## H3Se2 (P1, no. 1)
PET-OMAD-S+D3(BJ) (machine-learned potential) results
formation energy: 0.03 eV per atom

## Fe3Ni2 (P-3m1, no. 164)
PET-OMat-S (machine-learned potential) results
formation energy: 0.29 eV per atom